1. GaAs (gallium arsenide), migration of the Br interstitial, path: the lowest for long-range travel, charge +1: r2SCAN (remark: this method missed its lab check) diffusion barrier at -1.5% volume change under isotropic (hydrostatic) strain 1.127 eV, diffusion barrier at +1.5% volume change under isotropic (hydrostatic) strain 1.062 eV, activation energy for migration in the most favorable orientation, (001) biaxial strain of -2% 0.975 eV, activation energy for migration in the most favorable orientation, (001) biaxial strain of +2% 0.975 eV, diffusion barrier for the most favourable orientation under uniaxial [110] loading, strain -1% 1.130 eV, diffusion barrier for the most favourable orientation under uniaxial [110] loading, strain +1% 1.124 eV